DFT (PBE) gives SnGeSTe (Cm) (-1% uniaxial deformation along [010]) a lattice parameter a of 7.605 angstrom, a lattice constant b of 4.145 angstrom, a unit-cell parameter c of 7.218 angstrom, a crystal density of 5.373 g/cc, an average nearest-neighbor distance of 2.675 angstrom and a d_min(S–first shell) of 2.564 angstrom. As measured, unstrained Ge2As2Te5 (trigonal, P-3m1) has a = 4.084, c = 17.01 Å and a density of 6.3 g/cm³ (X-ray density). rev-vdW-DF2 predicts that Ge2As2Te5 (P-3m1) (-1.6% biaxial strain in the (0001) plane) has a lattice parameter a of 4.083 angstrom, a unit-cell parameter c of 16.98 angstrom, a crystal density of 6.323 g/cc, an average nearest-neighbor distance of 2.896 angstrom, a d_min(As–first shell) of 2.838 angstrom and a maximum first-shell As–neighbour separation r_max of 3.014 angstrom. DFT (r2SCAN) predicts that Hf3Ti2MoN6 (Pm) has a lattice parameter a of 5.449 angstrom, a lattice constant b of 3.117 angstrom, a unit-cell parameter c of 7.543 angstrom, a crystal density of 10.52 g/cc, an average nearest-neighbor distance of 2.142 angstrom and an interaxial angle β in the conventional cell of 90.04 deg. Experiment gives MnS (Fm-3m) at ambient pressure a density of 3990 kg/m³ (298 K). DFT (PBE) gives MnS (P63/mmc) (at 20 GPa) a lattice parameter a of 3.155 angstrom, a unit-cell parameter c of 5.497 angstrom, a crystal density of 6.095 g/cc, an average nearest-neighbor distance of 2.282 angstrom, a d_min(S–first shell) of 2.282 angstrom and a maximum first-shell S–neighbour separation r_max of 2.282 angstrom. rev-vdW-DF2 predicts that ordered SnS0.5Se0.5 (Amm2) (-1% (001) biaxial strain) has a lattice parameter a of 4.152 angstrom, a lattice constant b of 4.144 angstrom, a unit-cell parameter c of 11.65 angstrom, a crystal density of 5.772 g/cc, an average nearest-neighbor distance of 2.679 angstrom and a d_min(Se–first shell) of 2.747 angstrom. PBE+D3(BJ) gives ordered GaTe0.25Se0.75 (P3m1) (+1% uniaxial deformation along [0001]) a lattice parameter a of 3.853 angstrom, a unit-cell parameter c of 16.12 angstrom, a crystal density of 5.154 g/cc, an average nearest-neighbor distance of 2.489 angstrom, a d_min(Ga–first shell) of 2.440 angstrom and a maximum first-shell Ga–neighbour separation r_max of 2.621 angstrom. DFT (PBEsol) predicts that SnSiC2 (P3m1) (-1.5% biaxial strain in the (0001) plane) has a lattice parameter a of 3.265 angstrom, a unit-cell parameter c of 5.510 angstrom, a crystal density of 5.577 g/cc, an average nearest-neighbor distance of 1.941 angstrom, a d_min(Sn–first shell) of 2.081 angstrom and a maximum first-shell Sn–neighbour separation r_max of 2.192 angstrom. DFT (PBE) predicts that PbSi2Ge3 (P3m1) has a lattice parameter a of 4.127 angstrom, a unit-cell parameter c of 10.34 angstrom, a crystal density of 5.241 g/cc, an average nearest-neighbor distance of 2.481 angstrom, a d_min(Si–first shell) of 2.415 angstrom and a maximum first-shell Si–neighbour separation r_max of 2.501 angstrom. DFT (PBEsol) gives Zr2PtNi (P4/mmm) a lattice parameter a of 3.278 angstrom, a unit-cell parameter c of 6.351 angstrom, a crystal density of 10.62 g/cc and an average nearest-neighbor distance of 2.791 angstrom. DFT (PBE) predicts that MgSnTa2O8 (Amm2) (+0.5% (010) biaxial strain) has a lattice parameter a of 6.392 angstrom, a lattice constant b of 5.660 angstrom, a unit-cell parameter c of 9.430 angstrom, a crystal density of 6.162 g/cc, an average nearest-neighbor distance of 1.933 angstrom and a d_min(Ta–first shell) of 1.838 angstrom. DFT (PBE) predicts that Ta2NbCo9 (P-3m1) has a lattice parameter a of 5.136 angstrom, a unit-cell parameter c of 6.292 angstrom, a crystal density of 11.38 g/cc and an average nearest-neighbor distance of 2.567 angstrom. DFT (PBE) predicts that InGaAsSb (R3m) has a lattice parameter a of 4.387 angstrom, a unit-cell parameter c of 21.48 angstrom, a crystal density of 5.305 g/cc and an average nearest-neighbor distance of 2.590 angstrom. When unstrained WP (Pnma) is measured, the density is 12.365 g/cm³ (X-ray). DFT (PBE) gives WP (P-6m2) (+2% uniaxial strain along [11-20]) a lattice parameter a of 3.250 angstrom, a unit-cell parameter c of 3.197 angstrom, a crystal density of 12.04 g/cc, an average nearest-neighbor distance of 2.467 angstrom, a d_min(W–first shell) of 2.467 angstrom and a maximum first-shell W–neighbour separation r_max of 2.478 angstrom. In experiments on MgTe (wurtzite, P63mc), the density is 3.85 g/cm³. DFT (PBEsol) gives MgTe (P63mc) a lattice parameter a of 4.559 angstrom, a unit-cell parameter c of 14.85 angstrom, a crystal density of 3.776 g/cc, an average nearest-neighbor distance of 2.788 angstrom, a d_min(Mg–first shell) of 2.786 angstrom and a maximum first-shell Mg–neighbour separation r_max of 2.791 angstrom. In the lab, InBi (P4/nmm) shows a = 5 Å (tetragonal PbO (B10) type, X-ray diffraction). DFT (PBE) predicts that InBi (P4/nmm) has a lattice parameter a of 4.972 angstrom, a unit-cell parameter c of 5.011 angstrom, a crystal density of 8.681 g/cc, an average nearest-neighbor distance of 3.167 angstrom, a d_min(In–first shell) of 3.167 angstrom and a maximum first-shell In–neighbour separation r_max of 3.933 angstrom. rev-vdW-DF2 gives W2Mo2Se3Te5 (P3m1) a lattice parameter a of 3.444 angstrom, a unit-cell parameter c of 27.46 angstrom, a crystal density of 8.444 g/cc and an average nearest-neighbor distance of 2.658 angstrom.